Simulation summary

gaseous Zr(MeCp)2Me (name: methylbis(methylcyclopentadienyl)zirconium) was studied in ωB97M-V without VV10//ωB97X-D3(BJ) (remark: not checked against measurements), where its static isotropic electronic polarizability α_iso equals 27.0 Å3.